DFT results

| compound | space group | system | method | remark | result |
|---|---|---|---|---|---|
| 2H-MoS2 | P63/mmc | P on S's site next to a vacancy of S, 2H polytype, at the measured lattice, charge -1, atom: Mo with 4 S at 2.37 to 2.39 Å and 1 P at 2.40 Å, 2.4 Å from the defect | PBEsol ΔSCF on r2SCAN geometries | such values missed their lab check, which had only other elements | Mo 3d BE shift vs. pristine crystal -0.77 eV |
| Mo(110)/amorphous Al2O3/Mo(110) with an excess of 6.2 O atoms nm⁻² | - | Mo atom (bonded to 1 H at 1.89 Å, 1 O at 2.14 Å and 6 Mo at 2.61 to 3.21 Å; bonded to the added H; in the electrode's outer plane) at interstitial H (1.1 Å outside the electrode's outer plane) in a stack | PBEsol ΔSCF on r2SCAN geometries | atoms' shifts narrowly missed their lab check; one small model of the interface; the stack has a lower, rebuilt form | Mo 3d core-level shift (CLS) referenced to the same atom in the defect-free cell 0.10 eV; Mo 3d core-level shift in the initial-state approximation, with respect to the same atom in the absence of the defect 0.07 eV; screening part of the defect-induced Mo 3d core-level shift (same atom, with vs. without the defect) 0.03 eV |
| monolayer MoS2 capped with amorphous SiO2 | - | Mo atom (bonded to 6 S at 2.38 to 2.39 Å; 3.1 Å into the monolayer MoS2 from the interface) in a stack | r2SCAN ΔSCF on HSE06+D3(BJ) geometries | atoms' shifts narrowly missed their lab check; one small model of the interface | core-level Mo 3d binding-energy shift (relative to the mean line inside the monolayer MoS2) 0.00 eV |